Rb5Au4 [P21/c]
functional: r²SCAN
states at the Fermi level: 0.50 per eV per atom